Simulation summary

Q: What does HSE06, on the structure from r2SCAN give for AsO$_{7}$P$_{2}$Rb (P$\bar{1}$)?
A: The ion-clamped dielectric constant from the HSE06 hybrid functional is 2.44.